DFT results

Q: What does r2SCAN with HSE06 band edges give for the Re_{B} defect in Al7BN8 (Cm) (ordered alloy)?
A: The zero-phonon line energy E_ZPL for capture of an electron by the defect with charge +2 is 2.88 eV, the relaxation energy E_rel (electron capture, initial charge +2) is 0.78 eV, the mean phonon energy E_ph for capture of an electron by the +2 charge state is 90 meV, the lower bound on the Huang–Rhys factor S for electron capture in charge state +2 is 8.6, the classical NMP barrier (e⁻ capture, initial charge state +2) is 1.42 eV and the emission FWHM at 300 K for electron capture in charge state +2 is 0.64 eV.

Task: estimate the DD-RSH-CAM result for the W_{Sn} defect in inverse spinel SnZn2O4 (P4_122).
Answer: zero-phonon transition energy for hole capture by the q = +1 defect 3.58 eV, Franck–Condon shift for hole capture at charge +1 1.14 eV, average phonon energy for hole capture in charge state +1 76 meV, lower limit of the Huang-Rhys parameter for hole capture at q = +1 15.1, classical barrier for nonradiative hole capture in charge state +1 1.30 eV and PL band maximum ħω_max for radiative capture of a VBM hole in charge state +1 2.43 eV

Q: What does DD-RSH-CAM give for the Nb_{Sn} defect in tetragonal SnO (remark: an unsure finite-size correction; this method missed its lab check on levels)?
A: The zero-phonon transition energy for hole capture by the q = +1 defect is 0.32 eV.

Q: What does r2SCAN with HSE06 band edges give for the C_{i} defect in ZrPbO3 (Pbam) (remark: a lower state may be missing)?
A: The zero-phonon transition energy for hole capture by the q = -2 defect is 2.47 eV, the Franck–Condon shift for hole capture at charge -2 is 0.75 eV, the average phonon energy for hole capture in charge state -2 is 64 meV, the lower limit of the Huang-Rhys parameter for hole capture at q = -2 is 11.7, the classical barrier for nonradiative hole capture in charge state -2 is 0.99 eV and the full width at half maximum of the emission band at 300 K for hole capture at charge -2 is 0.56 eV.

Task: estimate the r2SCAN with HSE06 band edges result for the Pd_{i} defect in Aurivillius-phase Ta2Bi2SrO9 (Cmc2_1) (remark: a lower state may be missing; a charge may not be stable).
Answer: zero-phonon transition energy for hole capture by the q = +1 defect 2.44 eV, Franck–Condon shift for hole capture at charge +1 1.17 eV, average phonon energy for hole capture in charge state +1 44 meV, lower limit of the Huang-Rhys parameter for hole capture at q = +1 26.3, classical barrier for nonradiative hole capture in charge state +1 0.35 eV and full width at half maximum of the emission band at 300 K for hole capture at charge +1 0.64 eV

Task: estimate the r2SCAN with HSE06 band edges result for the Cr_{Al} defect in AlGa3P4 (P-43m) (ordered alloy) (remark: this method missed its lab check on levels).
Answer: zero-phonon transition energy for hole capture by the q = -1 defect 1.37 eV, Franck–Condon shift for hole capture at charge -1 0.18 eV, average phonon energy for hole capture in charge state -1 29 meV, lower limit of the Huang-Rhys parameter for hole capture at q = -1 6.3, classical barrier for nonradiative hole capture in charge state -1 1.93 eV and full width at half maximum of the emission band at 300 K for hole capture at charge -1 0.24 eV

Task: estimate the r2SCAN with HSE06 band edges result for the Pd_{Al} defect in zinc-blende AlP (F-43m).
Answer: zero-phonon transition energy for hole capture by the q = -1 defect 1.22 eV, Franck–Condon shift for hole capture at charge -1 0.15 eV, average phonon energy for hole capture in charge state -1 43 meV, lower limit of the Huang-Rhys parameter for hole capture at q = -1 3.5, classical barrier for nonradiative hole capture in charge state -1 1.90 eV and full width at half maximum of the emission band at 300 K for hole capture at charge -1 0.23 eV

Q: What does DD-RSH-CAM give for the Mo_{i} defect in trigonal NbLiO3 (remark: a lower state may be missing; an unsure finite-size correction; a charge may not be stable; the guest may have taken a host atom's site; this method missed its lab check on levels)?
A: The zero-phonon transition energy for hole capture by the q = +5 defect is 3.13 eV, the Franck–Condon shift for hole capture at charge +5 is 1.53 eV, the average phonon energy for hole capture in charge state +5 is 76 meV, the lower limit of the Huang-Rhys parameter for hole capture at q = +5 is 20.2, the classical barrier for nonradiative hole capture in charge state +5 is 0.42 eV and the PL band maximum ħω_max for radiative capture of a VBM hole in charge state +5 is 1.60 eV.

Task: estimate the DD-RSH-CAM result for C on Ge's site in Ge4SeS3 (P-1) (an ordered alloy, on the 2i site with 2 S + 1 Se neighbours at a mean 2.47 Å).
Answer: zero-phonon line energy E_ZPL for capture of an electron by the defect with charge +1 0.80 eV

Q: What does r2SCAN+rVV10 with HSE06 band edges give for the Pd_{i} defect in ZnTe (remark: a lower state may be missing)?
A: The zero-phonon line energy E_ZPL for capture of an electron by the defect with charge +1 is 2.13 eV, the relaxation energy E_rel (electron capture, initial charge +1) is 0.18 eV, the mean phonon energy E_ph for capture of an electron by the +1 charge state is 14 meV, the classical NMP barrier (e⁻ capture, initial charge state +1) is 5.23 eV and the emission FWHM at 300 K for electron capture in charge state +1 is 0.23 eV.

Q: What does HSE06 hybrid DFT give for the Br_{O} defect in rhombohedral YOF (R-3m) (remark: the carriers may be the host's own; this method missed its lab check on levels)?
A: The zero-phonon transition energy for hole capture by the q = 0 defect is 5.57 eV, the Franck–Condon shift for hole capture at charge 0 is 1.21 eV, the average phonon energy for hole capture in charge state 0 is 58 meV, the lower limit of the Huang-Rhys parameter for hole capture at q = 0 is 20.8, the classical barrier for nonradiative hole capture in charge state 0 is 3.94 eV and the PL band maximum ħω_max for radiative capture of a VBM hole in charge state 0 is 4.36 eV.

Task: estimate the r2SCAN with HSE06 band edges result for a Pb atom occupying a Ce lattice site in fluorite cerium dioxide.
Answer: zero-phonon transition energy for hole capture by the q = -2 defect 1.97 eV, Franck–Condon shift for hole capture at charge -2 0.47 eV, average phonon energy for hole capture in charge state -2 47 meV, lower limit of the Huang-Rhys parameter for hole capture at q = -2 10.0, classical barrier for nonradiative hole capture in charge state -2 1.19 eV and full width at half maximum of the emission band at 300 K for hole capture at charge -2 0.41 eV

Task: estimate the HSE06 hybrid DFT result for the C_{Al} defect in Al3InP4 (P-43m) (ordered alloy) (remark: a charge may not be stable; this method missed its lab check on levels).
Answer: zero-phonon transition energy for hole capture by the q = 0 defect 1.60 eV, Franck–Condon shift for hole capture at charge 0 0.97 eV, average phonon energy for hole capture in charge state 0 19 meV, lower limit of the Huang-Rhys parameter for hole capture at q = 0 51.4, classical barrier for nonradiative hole capture in charge state 0 0.10 eV and PL band maximum ħω_max for radiative capture of a VBM hole in charge state 0 0.63 eV

Q: What does r2SCAN with HSE06 band edges give for Ir on Ga's site in alpha-Ga2O3 (R-3c)?
A: The zero-phonon transition energy for hole capture by the q = 0 defect is 2.52 eV, the Franck–Condon shift for hole capture at charge 0 is 0.81 eV, the average phonon energy for hole capture in charge state 0 is 73 meV, the lower limit of the Huang-Rhys parameter for hole capture at q = 0 is 11.0, the classical barrier for nonradiative hole capture in charge state 0 is 0.92 eV and the full width at half maximum of the emission band at 300 K for hole capture at charge 0 is 0.61 eV.

Q: What does r2SCAN with HSE06 band edges + a polaron self-interaction correction give for the Ag_{Ga} defect in Al7GaN8 (Cm) (ordered alloy)?
A: The zero-phonon line energy E_ZPL for capture of an electron by the defect with charge -1 is 2.32 eV, the relaxation energy E_rel (electron capture, initial charge -1) is 0.62 eV, the mean phonon energy E_ph for capture of an electron by the -1 charge state is 77 meV, the lower bound on the Huang–Rhys factor S for electron capture in charge state -1 is 8.0, the classical NMP barrier (e⁻ capture, initial charge state -1) is 1.17 eV and the emission FWHM at 300 K for electron capture in charge state -1 is 0.54 eV.

Q: What does r2SCAN with HSE06 band edges give for B on O's site in MgZnO2 (Pmc21) (an ordered alloy, on the 2a site with 2 Mg + 2 Zn neighbours at a mean 1.98 Å) (remark: an unsure finite-size correction)?
A: The zero-phonon line energy E_ZPL for capture of an electron by the defect with charge +5 is 1.96 eV.

Task: estimate the r2SCAN with HSE06 band edges result for Fe on the Dy site in bixbyite dysprosium oxide (at the 8a Wyckoff position with 6 O nearest neighbours, average distance 2.28 Å) (remark: this method missed its lab check on levels).
Answer: zero-phonon transition energy for hole capture by the q = -1 defect 3.61 eV, Franck–Condon shift for hole capture at charge -1 1.14 eV, average phonon energy for hole capture in charge state -1 50 meV, lower limit of the Huang-Rhys parameter for hole capture at q = -1 22.7, classical barrier for nonradiative hole capture in charge state -1 1.33 eV and full width at half maximum of the emission band at 300 K for hole capture at charge -1 0.65 eV

Q: What does r2SCAN with HSE06 band edges give for Pb on Ti's site in rhombohedral BaTiO3 (R3m)?
A: The zero-phonon transition energy for hole capture by the q = -2 defect is 2.73 eV, the Franck–Condon shift for hole capture at charge -2 is 0.73 eV, the average phonon energy for hole capture in charge state -2 is 85 meV, the lower limit of the Huang-Rhys parameter for hole capture at q = -2 is 8.6, the classical barrier for nonradiative hole capture in charge state -2 is 1.36 eV and the full width at half maximum of the emission band at 300 K for hole capture at charge -2 is 0.61 eV.

Task: estimate the HSE06 hybrid DFT result for Nb on Sc's site in cubic Sc2O3 (Ia-3) (on the 8a site with 6 O neighbours at a mean 2.12 Å).
Answer: zero-phonon transition energy for hole capture by the q = +1 defect 3.57 eV, Franck–Condon shift for hole capture at charge +1 1.09 eV, average phonon energy for hole capture in charge state +1 76 meV, lower limit of the Huang-Rhys parameter for hole capture at q = +1 14.3, classical barrier for nonradiative hole capture in charge state +1 1.41 eV and PL band maximum ħω_max for radiative capture of a VBM hole in charge state +1 2.48 eV

Task: estimate the r2SCAN with HSE06 band edges result for the Pt_{Ti} defect in TiZrPb2O6 (R3m) (remark: may be too deep).
Answer: zero-phonon transition energy for hole capture by the q = -2 defect 2.55 eV, Franck–Condon shift for hole capture at charge -2 1.81 eV, average phonon energy for hole capture in charge state -2 26 meV and classical barrier for nonradiative hole capture in charge state -2 0.07 eV

Q: What does r2SCAN+rVV10 with HSE06 band edges give for Au on As's site in monoclinic As2Se3 (P21/c) (on the 4e site with 3 Se neighbours at a mean 2.43 Å) (remark: a lower state may be missing)?
A: The zero-phonon line energy E_ZPL for capture of an electron by the defect with charge 0 is 1.16 eV, the relaxation energy E_rel (electron capture, initial charge 0) is 0.24 eV, the mean phonon energy E_ph for capture of an electron by the 0 charge state is 16 meV, the lower bound on the Huang–Rhys factor S for electron capture in charge state 0 is 15.4, the classical NMP barrier (e⁻ capture, initial charge state 0) is 0.85 eV and the emission FWHM at 300 K for electron capture in charge state 0 is 0.27 eV.

Q: What does r2SCAN with HSE06 band edges give for the Pd_{Al} defect in Al3YN4 (Cm) (chemically ordered alloy, 2a site, 4 N neighbors, mean bond length 1.95 Å)?
A: The zero-phonon transition energy for hole capture by the q = -1 defect is 1.93 eV, the Franck–Condon shift for hole capture at charge -1 is 0.53 eV, the average phonon energy for hole capture in charge state -1 is 57 meV, the lower limit of the Huang-Rhys parameter for hole capture at q = -1 is 9.3, the classical barrier for nonradiative hole capture in charge state -1 is 0.92 eV and the full width at half maximum of the emission band at 300 K for hole capture at charge -1 is 0.46 eV.

Q: What does r2SCAN with HSE06 band edges give for the Ge_{Zr} defect in ZrSiO4 (I4_1/amd)?
A: The zero-phonon transition energy for hole capture by the q = -2 defect is 3.79 eV, the Franck–Condon shift for hole capture at charge -2 is 1.03 eV, the average phonon energy for hole capture in charge state -2 is 72 meV, the lower limit of the Huang-Rhys parameter for hole capture at q = -2 is 14.2, the classical barrier for nonradiative hole capture in charge state -2 is 1.86 eV and the full width at half maximum of the emission band at 300 K for hole capture at charge -2 is 0.68 eV.

Task: estimate the DD-RSH-CAM result for the Mo_{Zn} defect in ZnMgSe2 (P-4m2) (ordered alloy).
Answer: zero-phonon transition energy for hole capture by the q = 0 defect 1.95 eV, Franck–Condon shift for hole capture at charge 0 0.46 eV, average phonon energy for hole capture in charge state 0 26 meV, lower limit of the Huang-Rhys parameter for hole capture at q = 0 17.4, classical barrier for nonradiative hole capture in charge state 0 1.22 eV and PL band maximum ħω_max for radiative capture of a VBM hole in charge state 0 1.49 eV

Task: estimate the HSE06 hybrid DFT result for the Ir_{Si} defect in Si2CN4 (Aea2).
Answer: zero-phonon line energy E_ZPL for capture of an electron by the defect with charge 0 3.24 eV, relaxation energy E_rel (electron capture, initial charge 0) 0.91 eV, mean phonon energy E_ph for capture of an electron by the 0 charge state 97 meV, classical NMP barrier (e⁻ capture, initial charge state 0) 1.50 eV, luminescence peak if a centre of charge 0 captures an electron radiatively 2.33 eV and emission FWHM at 300 K for electron capture in charge state 0 0.72 eV

Q: What does HSE06 hybrid DFT give for Zr on Ga's site in GaAlSb2 (P-4m2) (an ordered alloy) (remark: this method missed its lab check on levels)?
A: The zero-phonon transition energy for hole capture by the q = 0 defect is 0.57 eV, the Franck–Condon shift for hole capture at charge 0 is 0.07 eV, the PL band maximum ħω_max for radiative capture of a VBM hole in charge state 0 is 0.51 eV and the full width at half maximum of the emission band at 300 K for hole capture at charge 0 is 0.14 eV.

Q: What does DD-RSH-CAM give for Si on Se's site in Ge4Se3S (P-1) (an ordered alloy, on the 2i site with 3 Ge neighbours at a mean 2.57 Å) (remark: a charge may not be stable)?
A: The zero-phonon line energy E_ZPL for capture of an electron by the defect with charge -1 is 0.79 eV, the relaxation energy E_rel (electron capture, initial charge -1) is 0.53 eV, the mean phonon energy E_ph for capture of an electron by the -1 charge state is 11 meV, the lower bound on the Huang–Rhys factor S for electron capture in charge state -1 is 47.1 and the classical NMP barrier (e⁻ capture, initial charge state -1) is 0.03 eV.

Q: What does HSE06 hybrid DFT give for the Cr_{Al} defect in Al3InAs4 (P-43m) (ordered alloy) (remark: this method missed its lab check on levels)?
A: The zero-phonon line energy E_ZPL for capture of an electron by the defect with charge 0 is 1.20 eV, the relaxation energy E_rel (electron capture, initial charge 0) is 0.19 eV, the mean phonon energy E_ph for capture of an electron by the 0 charge state is 27 meV, the lower bound on the Huang–Rhys factor S for electron capture in charge state 0 is 6.9, the classical NMP barrier (e⁻ capture, initial charge state 0) is 1.38 eV and the luminescence peak if a centre of charge 0 captures an electron radiatively is 1.01 eV.

Task: estimate the DD-RSH-CAM result for the Cu_{Zn} defect in zinc-blende ZnS (F-43m) (remark: this method missed its lab check on levels).
Answer: zero-phonon line energy E_ZPL for capture of an electron by the defect with charge 0 1.79 eV, relaxation energy E_rel (electron capture, initial charge 0) 0.27 eV, mean phonon energy E_ph for capture of an electron by the 0 charge state 31 meV, lower bound on the Huang–Rhys factor S for electron capture in charge state 0 8.7, classical NMP barrier (e⁻ capture, initial charge state 0) 2.16 eV and luminescence peak if a centre of charge 0 captures an electron radiatively 1.52 eV

Q: What does HSE06 hybrid DFT give for Ir on Al's site in GaAl3P4 (P-43m) (an ordered alloy)?
A: The zero-phonon line energy E_ZPL for capture of an electron by the defect with charge +1 is 1.42 eV, the relaxation energy E_rel (electron capture, initial charge +1) is 0.19 eV, the mean phonon energy E_ph for capture of an electron by the +1 charge state is 36 meV, the lower bound on the Huang–Rhys factor S for electron capture in charge state +1 is 5.1, the classical NMP barrier (e⁻ capture, initial charge state +1) is 2.05 eV and the luminescence peak if a centre of charge +1 captures an electron radiatively is 1.23 eV.

Task: estimate the r2SCAN with HSE06 band edges result for the Ni_{Mg} defect in Zn7MgSe8 (F-43m) (ordered alloy) (remark: this method missed its lab check on levels).
Answer: zero-phonon transition energy for hole capture by the q = -1 defect 1.97 eV, Franck–Condon shift for hole capture at charge -1 0.19 eV, average phonon energy for hole capture in charge state -1 23 meV, lower limit of the Huang-Rhys parameter for hole capture at q = -1 8.3, classical barrier for nonradiative hole capture in charge state -1 4.16 eV and full width at half maximum of the emission band at 300 K for hole capture at charge -1 0.24 eV

Task: estimate the r2SCAN+rVV10 with HSE06 band edges result for the Pd_{i} defect in α-Bi2Se3 (remark: a lower state may be missing; a charge may not be stable; this method missed its lab check on levels).
Answer: zero-phonon transition energy for hole capture by the q = 0 defect 0.45 eV